DFT results

DFT (PBEsol) gives MgZn2SeTe2 [Imm2] (-2.4% (001) biaxial strain) a computed energy band gap of 1.14 eV.